chalcopyrite BeGeP2(110) surface / DFT (r2SCAN) / surface energy: 1.12 J/m2
Pd4Au3 (Immm), interstitial Al / DFT (r2SCAN) / binding energy of one added Al atom: 0.36 eV / voltage for one added Al atom: 0.12 V / volume that one added Al atom takes up: 21.7 Å³ / change of the cell's net moment with one Al atom added: 0.00 μB
Na2Ca2(CO3)3 (Amm2) / DFT (r2SCAN) / density: 2.64 g/cm³ / energy above competing phases: -12 meV/atom / cohesive energy: 5.66 eV/atom; vs experiment: density = 2.6 g/cm³ (shortite, printed as specific gravity)
Zn3BeS4 (No. 160), Ag substituting for Zn / r2SCAN, against HSE06's band edges / defect's acceptor level, above the valence-band top: 1.03 eV / defect's deepest level, from the nearer band edge: 1.03 eV
Ag12Zn12In11IrSe36 (P1) / r2SCAN+rVV10 / volume: 25.5 Å³/atom
BaRhBi(100) surface (No. 12) / the study of adsorption in BEEF-vdW (on RPBE's structures) / spread of the adsorption energy of C over BEEF-vdW's ensemble: 0.32 eV / spread of the adsorption energy of CH3 over BEEF-vdW's ensemble: 0.15 eV / spread of the adsorption energy of C less that of CH3 over BEEF-vdW's ensemble: 0.31 eV
SrLa8Sc7O24(010) surface (No. 2) / DFT (r2SCAN) / surface energy: 1.03 J/m2
Os2Zn2B (No. 63) / hybrid DFT (HSE06) / theoretical band gap: 0.00 eV
Mg2CdTeSe2 (P63mc), (11-20) surface / r2SCAN+rVV10 / surface energy: 0.45 J/m2
Y12Cu5In(101) surface (No. 71) / DFT-PBEsol / work function: 3.60 eV
Ne63Li (No. 225) / DFT (r2SCAN) / volume: 19.4 Å³/atom
CaNiIn4 (No. 63) / DFT (r2SCAN) / density: 6.90 g/cm³ / energy above competing phases: 14 meV/atom / cohesive energy: 3.10 eV/atom / states at Fermi level: 0.33 per eV per atom